{"formula": "hexagonal ThRh2", "sg": "P6_3/mmc", "xc": "DFT (r2SCAN)", "E_form [eV/atom]": -0.84}